Computed values

crystal  space group  case  theory  result
β-gallium oxide  C2/m  Nb-for-Ga substitution, charge +1, spin 1/2, on the Ga site with 6 O at a mean 2.00 Å, about Cs symmetry, nucleus: Ga with 4 O at 1.82 to 1.90 Å, 3.38 Å from the atom with the most spin  hybrid DFT (HSE06)  nuclear quadrupole coupling constant (NQCC) of gallium-69 21.3 MHz; asymmetry parameter η 0.09; Voronoi spin population of the atom 0.001 electrons
wurtzite gallium nitride  P6$_3$mc  Mn-for-Ga substitution complexed with an Al-for-Ga substitution, charge -1, spin 5/2, about C1 symmetry, nucleus: Ga with 4 N at 1.91 to 1.96 Å, 3.19 Å from the atom with the most spin  PBEsol on HSE06 geometries  nuclear quadrupole coupling constant (NQCC) of gallium-69 -9.58 MHz; Voronoi spin population of the atom 0.010 electrons